Simulation summary

With r²SCAN, we obtain for a (001) slab of YOsIr [Amm2] a surface energy of 2.37 J/m².
With r²SCAN, we obtain for a (112) slab of ZrGeSi [I41/amd] a surface energy of 1.53 J/m².